DFT results

Compound	Symmetry	Method	Result
triclinic CuNbO3	P-1, triclinic	DFT-r2SCAN	mean Cu Bader volume 13.1 Å³; mean Nb Bader volume 9.3 Å³; mean O Bader volume 13.3 Å³
tetragonal BiScNbO6	P42nm, tetragonal	DFT-r2SCAN	bandwidth of hyperbolic dispersion 0.17 eV; average interband ε₂ between 800 and 2500 nm 2.0
monoclinic MgBeSe2	Cm, monoclinic	DFT-r2SCAN	modulus of hydrostatic compression 61.8 GPa
InSb3F18	P-3c1	r2SCAN+rVV10	In 5s electron count per atom (filled states) 0.4; In 5s-band center vs. VBM (occupied states) -5.45 eV; In 5p electron count per atom (filled states) 0.5; In 5p-band center vs. VBM (occupied states) -3.58 eV; Sb 5s electron count per atom (filled states) 0.6; Sb 5s-band center vs. VBM (occupied states) -6.84 eV
tetragonal Na2CaP4O12	P4/nbm, tetragonal	DFT-r2SCAN	Vzz(Na) 1.81 ×10²¹ V/m²; η of the EFG at Na 0.55; magnitude of CQ(Na) 4.56 MHz; position of the highest-frequency peak in the sodium NQR spectrum 2.39 MHz; Vzz(Ca) 0.52 ×10²¹ V/m²; η of the EFG at Ca 0.00
Nb3TeBr3Cl4	P3m1	r2SCAN+rVV10	conduction-band density-of-states effective mass 5.4 m_0; effective DOS Nc (T = 300 K) 3.1e+20 per cm³; energy of the next conduction band above the lowest one 0.63 eV; effective hole mass 11 m_0; hole density-of-states effective mass 12 m_0; effective density of states at the valence band edge at 300 K 1e+21 per cm³
Sr3Pt2Zn9	Immm	DFT-r2SCAN	absorption cross section per unit volume of a small sphere in water from 400 to 700 nm 26 μm²/μm³; absorption cross section per unit volume of a small sphere in water from 700 to 1350 nm 4.2 μm²/μm³
tetragonal SrZnCl4	I41/a, tetragonal	r2SCAN+rVV10	Zn 3d electron count per atom (filled states) 10; Zn 3d-band center vs. VBM (occupied states) -4.89 eV; Cl 3p electron count per atom (filled states) 5.7; Cl 3p-band center vs. VBM (occupied states) -1.40 eV
cubic TiCoCuIn	F-43m, cubic	DFT-r2SCAN	shortest Co–In bond length 2.67 Å; shortest Ti–Co bond length 2.67 Å; shortest Ti–Cu bond length 2.67 Å
tetragonal NiPdPtAu	P4mm, tetragonal	DFT-r2SCAN	Ni 3d electron count per atom (filled states) 8.6; centroid of the occupied Ni 3d PDOS (EF = 0) -2.30 eV; Pd 4d electron count per atom (filled states) 9.4; centroid of the occupied Pd 4d PDOS (EF = 0) -2.73 eV; Pt 5d electron count per atom (filled states) 9.1; centroid of the occupied Pt 5d PDOS (EF = 0) -3.25 eV
monoclinic Sc6Ge2PS3	C2/m, monoclinic	DFT-r2SCAN	Vzz(Ge) -1.33 ×10²¹ V/m²; η of the EFG at Ge 0.53; magnitude of CQ(Ge) 6.32 MHz; position of the highest-frequency peak in the germanium NQR spectrum 1.03 MHz; Vzz(P) -0.35 ×10²¹ V/m²; η of the EFG at P 0.97
hexagonal Ca2MnGa3	P63/mmc, hexagonal	DFT-r2SCAN	E_form -0.46 eV/atom
monoclinic C14H16N2OS	P21, monoclinic	r2SCAN+rVV10	Vzz(O) 20.1 ×10²¹ V/m²; η of the EFG at O 0.89; magnitude of CQ(O) 12.4 MHz; position of the highest-frequency peak in the oxygen NQR spectrum 3.35 MHz; Vzz(S) 15.1 ×10²¹ V/m²; η of the EFG at S 0.41
tetragonal Ti2CrRu	P4/mmm, tetragonal	DFT-r2SCAN	Im ε_inter at ħω = 3 eV 27; Im ε_inter at ħω = 5 eV 12
C6H4S4	P21/c	r2SCAN+rVV10	C 2p electron count per atom (filled states) 3.1; H 1s electron count per atom (filled states) 0.6; H 1s-band center vs. VBM (occupied states) -8.58 eV; S 3p electron count per atom (filled states) 3.9; S 3p-band center vs. VBM (occupied states) -5.37 eV
rhombohedral K4CaF6	R-3c, rhombohedral	DFT-r2SCAN	mean K Bader volume 19.6 Å³; mean Ca Bader volume 11.0 Å³; mean F Bader volume 17.3 Å³